monoclinic Ag10SbPS8 (space group No. 8) / HSE06+D3(BJ)-ATM (remark: doubtful: it includes the strain energy of another functional's geometry) / energy relative to the composition-weighted average of Ag5SbS4 and Ag5PS4 in their Cmc21 forms 2.766 meV per atom